First-principles data

substrate-free HfO2 film 6 cation layers thick, cut parallel to the (111) plane of the monoclinic P21/c crystal, unpassivated, 1 Si on Hf sites per 49 Å² surface cell, dopants in the top cation layer by r²SCAN+rVV10 (remark: not checked against measurements) → reaction energy for Si doping from alpha-cristobalite, expelling monoclinic-phase HfO2 0.380 eV per Si, E_vac offset change vs. undoped film (dopant-side face − far face) 0.33 eV
Pca2_1 ZrO2 (010) slab in vacuum (6 cation layers), polar axis c, unpassivated 2×1 cell, 1 Si replacing Zr in a 54 Å² cell, dopants in the surface layer of cations by one-shot HSE06 on r²SCAN+rVV10 orbitals and geometries (remark: not checked against measurements) → reaction energy for Si doping from alpha-cristobalite, expelling monoclinic-phase ZrO2 -0.165 eV per Si
substrate-free Hf0.5Zr0.5O2 film 6 cation layers thick, cut parallel to the (-111) plane of the monoclinic P21/c crystal, Hf and Zr in alternate planes, 2×1 cell, bare, doped with 1 Si for Hf per 88 Å² cell, dopants in the middle layers by r²SCAN+rVV10 (remark: not checked against measurements) → reaction energy for Si doping from alpha-cristobalite, expelling monoclinic-phase HfO2 2.214 eV per Si, unsigned change in vacuum-level step relative to the undoped film 0.19 eV